{"compound": "V3N2", "space_group": "#157", "method": "DFT (r2SCAN)", "ΔEf [eV/atom]": -1.12}
{"compound": "ordered AuGa0.5Al0.5O2", "space_group": "#164", "method": "hybrid DFT (HSE06)", "calculated Eg (direct) [eV]": 2.68}
{"compound": "AgHg2AlTe4", "space_group": "I-42m", "method": "r2SCAN+rVV10", "V/N [Å³/atom]": 32.4}
{"compound": "Co21Ge2B6", "space_group": "#225", "method": "DFT (r2SCAN)", "V/N [Å³/atom]": 9.7}